Simulation summary

## Ga dangling bond (backed by two As and one O) with added H near the interface of Al2O3 on cation-terminated In0.5Ga0.5As(001), interface 1 (cation-terminated upper (001) face of In0.5Ga0.5As under Al2O3), 0.4 Å into In0.5Ga0.5As
DFT-HSE06 results
remark: one site in one model; a lower structure may be missing; not checked against measurements
binding energy (positive if bound) relative to interstitial H 7.3 Å into the In0.5Ga0.5As (Fermi level at the VBM of In0.5Ga0.5As): 0.61 eV
binding energy (positive if bound) relative to interstitial H 7.3 Å into the In0.5Ga0.5As (Fermi level at mid-gap of In0.5Ga0.5As): 1.13 eV
binding energy (positive if bound) relative to interstitial H 7.3 Å into the In0.5Ga0.5As (Fermi level at the CBM of In0.5Ga0.5As): 1.65 eV